At the ωB97M-V/SMD//B3LYP-D4 with no outer waters level, [Al(C$_{2}$H$_{4}$NO$_{2}$)$_{2}$(H$_{2}$O)$_{2}$]⁺ dissolved in water (octahedral, singlet, ligand bound by 2 amine N and 2 carboxyl O; ligand, in any protonation state: glycinate) shows a Wiberg bond order of the Al–O(carboxyl) bond of 0.44, a WBI(Al–N_amine) of 0.36 and an Al–OH₂ bond order (Wiberg) of 0.35.

At the PBEsol ΔSCF on HSE06 geometries level, an O atom (bonded to 2 Si at 1.62 to 1.63 Å with an angle of 131°; 3.3 Å from the defect's centre; 3.0 Å into the amorphous SiO2 from the interface) at a Si dangling bond (backed by three Si, a model of the Pb1 centre) with added SH (charge 0; 0.4 Å into the amorphous SiO2 from the interface) in a stack of SiO$_{2}$ film on the Si(001) substrate (remark: atoms' shifts narrowly missed their lab check; one small model of the interface) shows a ΔE$_{B}$(O 1s) referenced to the average line position inside the a-SiO$_{2}$ layer without the defect of -0.19 eV, an O 1s core-level shift in the initial-state approximation, relative to the average for atoms inside the amorphous SiO$_{2}$ in the absence of the defect of 0.15 eV and a final-state shift ΔE$_{FS}$(O 1s) vs. the mean line inside a-SiO$_{2}$ without the defect of -0.34 eV.

At the ωB97M-V//ωB97X-D3(BJ) level, gaseous PtF6 (name: platinum hexafluoride) (remark: not checked against measurements; far from the other functionals; includes a large, rough spin-orbit shift; probably too low, as the hole spreads too widely) shows a vertical ionization potential of 14.07 eV.

At the r²SCAN level, an N dangling bond (backed by two Si) with added H near the interface of SiO2 on Si3N4 (model 2) (2.7 Å into the amorphous Si3N4 from interface 2) (remark: one site in one model; this method missed its lab check) shows a N-H bond distance, charge state 0 of 1.001 Å, a ν̃_harm(N-H), charge state 0 of 3690 1/cm, an anharmonic N-H stretch vibration wavenumber, q = 0 of 3548 1/cm, a harmonic N–deuterium stretch wavenumber, q = 0 of 2696 1/cm and a N-D stretch frequency including anharmonicity, defect charge 0 of 2620 1/cm.